the first transition state in the aqueous cleavage of the Si-O bond of SiF3-OSiH3 (a cluster model of SiO2) by HF with H3O⁺, 3 further explicit waters, etchant at 1 mol/L, its parts already together, associative path; at this point: Si-F forms and H transfer | B3LYP-D4/C-PCM | distance between the central Si and the leaving O 1.596 Å | absolute value of the imaginary frequency 153 1/cm | Si-F distance (forming bond) 2.270 Å | attack angle relative to the bond to the leaving group 82 deg
reaction Ir(EtCp)(cod)(g) + 30 H2O(g) → Ir(s) + 15 CO2(g) + 81/2 H2(g), cod: 1,5-cyclooctadiene | CCSD(T) with measured sublimation enthalpies | ΔH(298 K) of reaction 13.55 eV
reaction Ti(CH3)* → Ti* + CH3* on Si-terminated TiSi(210) (axes b < c < a) | harmonic transition-state theory on r2SCAN+rVV10//rev-vdW-DF2 (remark: the same calculation in rev-vdW-DF2 missed its lab check on barriers) | log10 of the forward rate coefficient in s⁻¹ at 200 °C 2.4 | log10 of the forward rate coefficient in s⁻¹ at 300 °C 4.3 | log10 of the forward rate coefficient in s⁻¹ at 400 °C 5.7 | log10 k$_b$ (s⁻¹ per site, unit coverages) at 300 °C 11.0
gaseous BeI2, name: beryllium diiodide | ωB97M-V//ωB97X-D3(BJ) | Be 2s contribution to the orbital occupied by the extra electron at the optimized anion geometry 49 % | I 5p contribution to the orbital occupied by the extra electron at the optimized anion geometry 18 % | fraction of the excess-electron orbital not spanned by the occupied free-atom shells at the anion equilibrium geometry 30 % | root-mean-square radius of the excess electron's orbital at the optimized anion geometry 2.3 Å
cubic GaP, gallium monovacancy, most stable geometry for each charge state | HSE06 (remark: not checked against measurements) | triply degenerate eigenvalue of the elastic dipole tensor (q = -3, E$_F$ = E$_v$, > 0 for dilatation of the crystal) -6.4 eV
In-Ga-Zn oxide (amorphous, 1:2:1 metal atomic ratio), O atom (bonded to 2 In, 1 Ga and 1 Zn; 2.95 Å from the defect) at interstitial H (charge -1; as H on metal; nearest metals Zn at 1.7 Å, Ga at 1.9 Å, Zn at 2.6 Å, Ga at 2.9 Å and In at 3.0 Å) | r²SCAN (remark: not checked against measurements; a learned potential made the glass; usually not the lowest form at this charge; includes a lasting rearrangement of the glass; without the cell's charged background, about 0.2 eV higher per unit of positive charge; with the core hole its sign may differ) | O 1s BE shift (initial state only) vs. mean O BE of the defect-free film 0.19 eV | defect-induced initial-state shift in the O 1s binding energy of the same atom -0.11 eV
a-Si$_3$N$_4$ with 4.3 NH$_2$/nm² and 4.3 NH/nm², reaction N-H* + benzaldehyde → N-(benzaldehyde·H)*, supercell area 1.16 nm², p$_{gas}$ = 10 Pa | transition-state theory on ωB97M-V//r2SCAN+rVV10 (remark: r2SCAN+rVV10 missed its lab check on sticking probabilities; its edge-sharing tetrahedra may be unusually reactive; one patch of a glass that a learned potential made; the slab has a lower form) | E$_a$(from adsorbed state, 250 °C) in the Arrhenius rate law 1.07 eV | log10[k(250 °C)/s⁻¹] for the adsorbed precursor state reacting -0.4 | lg(k$_{rev}$/s⁻¹), T = 250 °C -0.7 | log₁₀ of the forward reaction rate per surface site (s⁻¹) at 250 °C, back reaction ignored -6.2
N on O's site in amorphous InGaZnO4 (cooled at 270 K/ps), at an O site originally bonded to Ga at 1.90 Å, Ga at 2.04 Å, In at 2.12 Å, In at 2.30 Å | HSE06 (remark: a learned potential made the glass; not checked against measurements, and a related check on crystals missed; one site in one model) | energy change on filling the oxygen vacancy from ½N$_2$ (charge 0 before and -1 after, Fermi level at the conduction band edge, negative if favourable) 0.17 eV | energy change on filling the oxygen vacancy from ½N$_2$ (charge +2 before and -1 after, Fermi level at the conduction band edge, negative if favourable) 1.31 eV